{"compound": "cubic Cu2AuAl", "space_group": "Fm-3m, No. 225", "method": "PBEsol", "remark": "doubtful: the cell is unstable against strain in DFT", "C11 [GPa]": 144.2, "C12 [GPa]": 162.1, "C44 [GPa]": 72.67}